r2SCAN run on InGaZnO4 in a low-density amorphous state at 5.24 g/cm³, O atom (bonded to 1 In, 1 Ga and 1 Zn; 3.03 Å from the defect) at interstitial H (charge -1; as H on metal; nearest metals In at 1.8 Å, Zn at 2.7 Å, Zn at 2.7 Å, Ga at 2.9 Å and Ga at 3.3 Å) (remark: such values missed their lab check; a learned potential made the glass; usually not the lowest form at this charge) finished: electric quadrupole coupling constant C_Q of the O-17 nucleus = 5.57 MHz, electric field gradient asymmetry parameter = 0.73
LAK on r²SCAN geometries run on GaN (hexagonal, P63mc) with 2.78% Ge occupancy on the Ga site (1.2×10²¹ cm⁻³), periodic dopants in charge state q = 0, undoped lattice parameters from r2SCAN, w/o SOC (remark: the same calculation in HSE06 missed its lab check) finished: calculated ΔE_g (undoped host, same electron density, jellium background) = -0.022 eV, increase in the optical gap ΔE_g,opt (undoped host, equal electron density in jellium) = 1.471 eV, optical mass m_opt with the donors replaced by host atoms and jellium at the same free-electron count = 0.459 m_e, unscreened ħω_p (undoped host, same electron count, jellium background) = 1.91 eV
HSE06-D3(BJ)//r²SCAN+rVV10 run on Cu2O(100) with 5.6 bridging OH per nm² (a model of copper's native oxide), reaction RuO4 → RuO3* + O*, 1.43 nm² cell (remark: not checked against measurements; its electronic state is in doubt) finished: ΔE, separated reactants → adsorbed products = -0.58 eV
r2SCAN run on amorphous In-Ga-Zn oxide (In:Ga:Zn = 10:1:1), In atom (bonded to 5 O and 1 H; to 5 O without the defect; 1.95 Å from the defect) at an O vacancy holding two H (charge 0; as two H on metals; the missing O was bonded to 3 In and 1 Zn; nearest metals In at 2.1 Å, In at 2.2 Å, Zn at 2.3 Å, In at 3.1 Å and In at 3.2 Å) (remark: such values missed their lab check, which had only other elements; a learned potential made the glass) finished: indium-115 quadrupolar coupling C_Q = -185 MHz, electric field gradient asymmetry parameter = 0.78